{"compound": "AuCl3 (auric chloride)", "space_group": "P2_1/c, monoclinic", "system": "uniaxially strained by -1% along [100]", "method": "evGW0@r2SCAN", "calculated energy band gap [eV]": 4.01}
{"compound": "Mg2 O4 Pt1", "space_group": "Cmmm, orthorhombic", "method": "GGA-PBEsol", "E_form [eV atom⁻¹]": -1.90}
{"compound": "La2 Sb2 Te3", "space_group": "R-3m, rhombohedral", "method": "r2SCAN+rVV10", "E_form [eV atom⁻¹]": -0.31}
{"compound": "Al1 Cl6 Cs2 Tl1", "space_group": "Fm-3m, cubic", "method": "PET-OMat-S+D3(BJ) (machine-learned potential)", "volume [Å³ per atom]": 31.1}
{"compound": "chalcopyrite AgGaS2", "space_group": "I-42d", "method": "r²SCAN", "mass density [g/cc]": 4.670, "mean nearest-neighbor separation [Å]": 2.353, "lattice parameter a [Å]": 5.749, "c-axis length [Å]": 10.40, "mean distance d_avg of the 4 nearest atoms from the S site [Å]": 2.420, "experiment": "density = 4.72 g/cm³ (chalcopyrite, X-ray), a = 5.755 Å"}
{"compound": "ScRuZn5", "space_group": "P4/mmm", "method": "GGA-PBEsol", "volume [Å³ per atom]": 16.3}
{"compound": "orthorhombic ZnSiN2", "space_group": "Pna21", "system": "+1.5% shear strain between [001] and [100]", "method": "HSE", "calculated energy band gap [eV]": 4.82}
{"compound": "Au1 Rh2 Y3", "space_group": "P4/mmm, tetragonal", "method": "GGA-PBEsol", "bulk modulus B [GPa]": 111}
{"compound": "Co4 Ge1 Mo2 Pt1 Si4", "space_group": "I4mm, tetragonal", "method": "GGA-PBEsol", "volume [Å³ per atom]": 12.1}
{"compound": "Mg1 Se2 Te4 Zn5", "space_group": "P3m1, trigonal", "method": "PET-OMat-S (machine-learned potential)", "volume [Å³ per atom]": 28.3}
{"compound": "Cu1 Mo1", "space_group": "Pmma, orthorhombic", "method": "vdW-DF3-opt1", "calculated energy band gap [eV]": 0.00}
{"compound": "I3 In1 Zn1", "space_group": "C2/m, monoclinic", "method": "LDA", "E_form [eV atom⁻¹]": -0.77}
{"compound": "χ-WCo3", "system": "ε_biax = -2.4% in the (0001) plane", "method": "HSEsol", "DOS within ~0.2 eV of EF [states/eV per atom]": 0.202, "spin polarization near the Fermi level [%]": -21.72, "highest spin moment of any atom [Bohr magnetons]": 1.087}
{"compound": "Be1 Ca1 H1 Sb1", "space_group": "P3m1, trigonal", "method": "WC", "electron effective mass m* [m_e]": 0.52}
{"compound": "AgGaOS", "space_group": "P21/c", "method": "evGW0@r2SCAN", "absorption edge at α = 10 μm⁻¹ [eV]": 3.792, "reflectance (589 nm) [%]": 17.54, "real part of the complex refractive index at 589 nm": 2.442, "extinction coefficient k at 589 nm": 0.002, "real part of the complex refractive index at 193 nm": 2.587, "extinction coefficient k at 193 nm": 1.520}
{"compound": "C2 La2 Zn1", "space_group": "I4/mmm, tetragonal", "method": "OFR2", "E_form [eV atom⁻¹]": -0.19}
{"compound": "MnNi2", "space_group": "P21/m", "system": "-1.5% uniaxial strain along [100]", "method": "r²SCAN", "volume [Å³ per atom]": 11.3}
{"compound": "MgCu2SiSSe3", "space_group": "Cm", "system": "-1.6% biaxial strain in the (001) plane", "method": "HSE", "lattice parameter a [Å]": 7.814, "lattice parameter b [Å]": 7.843, "c-axis length [Å]": 6.725, "mass density [g/cc]": 4.412, "mean nearest-neighbor separation [Å]": 2.276, "shortest Cu nearest-neighbour distance [Å]": 2.297}
{"compound": "N6 O1 Sb4", "space_group": "Pnnm, orthorhombic", "method": "r²SCAN", "E_form [eV atom⁻¹]": 0.63}
{"compound": "Hg3BiI3", "space_group": "Pm", "system": "-4.5% uniaxial strain along [010]", "method": "MN15-L", "reflectance (589 nm) [%]": 30.30, "real part of the complex refractive index at 589 nm": 3.203, "extinction coefficient k at 589 nm": 0.846, "real part of the complex refractive index at 193 nm": 1.612, "extinction coefficient k at 193 nm": 1.553}
{"compound": "C14H22CuN4", "space_group": "P-1", "system": "at 0.5 GPa", "method": "optB88-vdW+U", "highest spin moment of any atom [Bohr magnetons]": 0.585}
{"compound": "Ir2 Si4 Zr3", "space_group": "C2/m, monoclinic", "method": "r²SCAN", "E_form [eV atom⁻¹]": -0.97}
{"compound": "InGa3PSb3", "space_group": "Amm2", "system": "-1.5% biaxial strain in the (100) plane", "method": "r²SCAN", "volume [Å³ per atom]": 27.4}
{"compound": "Pt1 Sr2", "space_group": "R-3m, rhombohedral", "method": "SevenNet-l3i5 (machine-learned potential)", "remark": "without LO-TO splitting", "highest Γ-point phonon frequency [cm-1]": 102}